DFT results

| compound | symmetry | method | calculated E_g (direct) [eV] |
|---|---|---|---|
| IBrCl2 | No. 2 | HSE06+D3 | 2.787 |